a 5-layer stack of GaSe in AbbA BccB CaaC AbbA BccB stacking (stacking sequence read from the bottom up, capital letters denote anions) was studied in rev-vdW-DF2 (remark: not checked against measurements), where its mean electrostatic potential at layer 2's atoms minus layer 1's (from the bottom) equals -12.0 mV, its mean electrostatic potential at layer 3's atoms minus layer 2's (from the bottom) equals -22.0 mV, its mean electrostatic potential at layer 4's atoms minus layer 3's (from the bottom) equals -24.7 mV and its mean electrostatic potential at layer 5's atoms minus layer 4's (from the bottom) equals -36.0 mV.
Within rev-vdW-DF2, a stack of α-In2Se3 (fourfold side up), α-In2Se3 (fourfold side down) and α-In2Se3 (fourfold side down) (bottom to top) in AcBbA CbBaC AbBcA stacking (sites lettered from the bottom, anions in capitals) (remark: not checked against measurements; rough, as the gap is nearly or fully closed) is found to have a mean electrostatic potential at layer 2's atoms minus layer 1's (from the bottom) of 156.3 mV and a mean electrostatic potential at layer 3's atoms minus layer 2's (from the bottom) of -808.2 mV.
a 4-layer stack of BN in Ab Ca Ab Bc stacking (sites lettered from the bottom, anions in capitals) was studied in optB86b-vdW (remark: not checked against measurements), where its mean electrostatic potential at layer 2's atoms minus layer 1's (from the bottom) equals -112.5 mV, its mean electrostatic potential at layer 3's atoms minus layer 2's (from the bottom) equals 140.5 mV and its mean electrostatic potential at layer 4's atoms minus layer 3's (from the bottom) equals 117.9 mV.
a 4-layer stack of H-MoTe2 in AbA BcB CaC BcB stacking (stacking sequence read from the bottom up, capital letters denote anions) was studied in rev-vdW-DF2 with spin-orbit coupling (remark: not checked against measurements), where its mean electrostatic potential at layer 2's atoms minus layer 1's (from the bottom) equals -49.5 mV, its mean electrostatic potential at layer 3's atoms minus layer 2's (from the bottom) equals -55.0 mV and its mean electrostatic potential at layer 4's atoms minus layer 3's (from the bottom) equals 45.0 mV.
a 4-layer stack of WSi2N4 in AbBcBbA BcCaCcB AbBcBbA BcCaCcB stacking (stacking sequence read from the bottom up, capital letters denote anions) was studied in rev-vdW-DF2 with spin-orbit coupling (remark: not checked against measurements), where its mean electrostatic potential at layer 2's atoms minus layer 1's (from the bottom) equals 137.3 mV, its mean electrostatic potential at layer 3's atoms minus layer 2's (from the bottom) equals -133.0 mV and its mean electrostatic potential at layer 4's atoms minus layer 3's (from the bottom) equals 132.3 mV.
a 5-layer stack of WS2 in AbA CaC AbA BaB AcA stacking (stacking sequence read from the bottom up, capital letters denote anions) was studied in r²SCAN+rVV10 (remark: not checked against measurements), where its mean electrostatic potential at layer 2's atoms minus layer 1's (from the bottom) equals 60.7 mV, its electron transfer upward from layer 1 to layer 2 equals -1.74 ×10¹² cm⁻², its mean electrostatic potential at layer 3's atoms minus layer 2's (from the bottom) equals -54.9 mV, its electron transfer upward from layer 2 to layer 3 equals 1.72 ×10¹² cm⁻², its mean electrostatic potential at layer 4's atoms minus layer 3's (from the bottom) equals -0.6 mV and its electron transfer upward from layer 3 to layer 4 equals -0.05 ×10¹² cm⁻².
a 6-layer stack of InSe in AbbA BccB AbbA BccB AbbA BccB stacking (stacking sequence read from the bottom up, capital letters denote anions) was studied in optB86b-vdW (remark: not checked against measurements), where its mean electrostatic potential at layer 2's atoms minus layer 1's (from the bottom) equals 10.4 mV, its mean electrostatic potential at layer 3's atoms minus layer 2's (from the bottom) equals 15.0 mV, its mean electrostatic potential at layer 4's atoms minus layer 3's (from the bottom) equals -10.9 mV, its mean electrostatic potential at layer 5's atoms minus layer 4's (from the bottom) equals 8.4 mV and its mean electrostatic potential at layer 6's atoms minus layer 5's (from the bottom) equals -30.7 mV.
AbA/BcB/CaC/AbA/BcB-stacked 5L MoS2 (stacking sequence read from the bottom up, capital letters denote anions) was studied in optB86b-vdW (remark: not checked against measurements), where its mean electrostatic potential at layer 2's atoms minus layer 1's (from the bottom) equals -50.4 mV, its mean electrostatic potential at layer 3's atoms minus layer 2's (from the bottom) equals -59.5 mV, its mean electrostatic potential at layer 4's atoms minus layer 3's (from the bottom) equals -59.7 mV and its mean electrostatic potential at layer 5's atoms minus layer 4's (from the bottom) equals -66.8 mV.
a 4-layer stack of WSe2 in AbA CaC AcA CbC stacking (sites lettered from the bottom, anions in capitals) was studied in HSE06 on r²SCAN+rVV10 geometries (remark: not checked against measurements), where its mean electrostatic potential at layer 2's atoms minus layer 1's (from the bottom) equals 51.4 mV, its mean electrostatic potential at layer 3's atoms minus layer 2's (from the bottom) equals 0.0 mV and its mean electrostatic potential at layer 4's atoms minus layer 3's (from the bottom) equals -51.4 mV.
MoSe2 (6 layers, stacked AbA BcB CaC AbA BcB CaC) (stacking sequence read from the bottom up, capital letters denote anions) was studied in DFT (LDA) (remark: not checked against measurements), where its mean electrostatic potential at layer 2's atoms minus layer 1's (from the bottom) equals -54.2 mV, its mean electrostatic potential at layer 3's atoms minus layer 2's (from the bottom) equals -69.2 mV, its mean electrostatic potential at layer 4's atoms minus layer 3's (from the bottom) equals -68.7 mV, its mean electrostatic potential at layer 5's atoms minus layer 4's (from the bottom) equals -68.8 mV and its mean electrostatic potential at layer 6's atoms minus layer 5's (from the bottom) equals -81.9 mV.
a 3-layer stack of GaS in AbbA BccB CbbC stacking (stacking sequence read from the bottom up, capital letters denote anions) was studied in rev-vdW-DF2 (remark: not checked against measurements), where its mean electrostatic potential at layer 2's atoms minus layer 1's (from the bottom) equals -9.3 mV and its mean electrostatic potential at layer 3's atoms minus layer 2's (from the bottom) equals -6.8 mV.
a 4-layer stack of MoSi2N4 in AbBcBbA BcCaCcB CaAbAaC AbBcBbA stacking (stacking sequence read from the bottom up, capital letters denote anions) was studied in rev-vdW-DF2 (remark: not checked against measurements), where its mean electrostatic potential at layer 2's atoms minus layer 1's (from the bottom) equals 137.3 mV, its mean electrostatic potential at layer 3's atoms minus layer 2's (from the bottom) equals 137.4 mV and its mean electrostatic potential at layer 4's atoms minus layer 3's (from the bottom) equals 132.9 mV.
Within optB86b-vdW, a stack of α-In2Se3-type Ga2Se3 (fourfold side up), α-In2Se3-type Ga2Se3 (fourfold side down) and α-In2Se3-type Ga2Se3 (fourfold side up) (bottom to top) in AcBbA BcCaB CbAaC stacking (stacking sequence read from the bottom up, capital letters denote anions) (remark: not checked against measurements) is found to have a mean electrostatic potential at layer 2's atoms minus layer 1's (from the bottom) of -14.0 mV and a mean electrostatic potential at layer 3's atoms minus layer 2's (from the bottom) of 49.1 mV.
Within rev-vdW-DF2 with spin-orbit coupling, a stack of α-In2Se3-type In2S3 (fourfold side down), α-In2Se3-type In2S3 (fourfold side down) and α-In2Se3-type In2S3 (fourfold side up) (bottom to top) in AbBcA BaAcB AcBbA stacking (stacking sequence read from the bottom up, capital letters denote anions) (remark: not checked against measurements; rough, as the gap is nearly or fully closed) is found to have a mean electrostatic potential at layer 2's atoms minus layer 1's (from the bottom) of -1121.1 mV and a mean electrostatic potential at layer 3's atoms minus layer 2's (from the bottom) of 82.0 mV.